With PBEsol, we obtain for P_Si in orthorhombic NiSi [Pnma, orthorhombic] (remark: not checked against measurements) a P_min, lowest principal value of the elastic dipole tensor P_ij (P > 0 for expansion) of -0.7 eV, an intermediate eigenvalue of the elastic dipole tensor (positive for lattice expansion) of -0.2 eV and a maximum eigenvalue of the elastic dipole tensor P_ij (positive = expansive) of -0.1 eV.
With PBEsol, we obtain for randomly placed Y atoms on Al sites in YAl [Cmcm] (6.2 per 100 lattice sites, or 12% of the Al sites) (remark: even the perfect host changes shape in PBEsol, so it may not keep this structure; a cell changed shape, which a film might not allow) a ρ of 4.19 g/cc and a relative volume difference from the pristine crystal with the same number of sites (uncertain by 0.5 percentage points or more) of -0.7 %.